According to PET-OMat-S (machine-learned potential), ordered SbIn₀.₅Ga₀.₅S₃ [R3, no. 146] (remark: doubtful: the cell and its end members may not have kept one structure) has an energy of mixing from SbInS3 and SbGaS3 in the R3c structure of 4.980 meV/atom.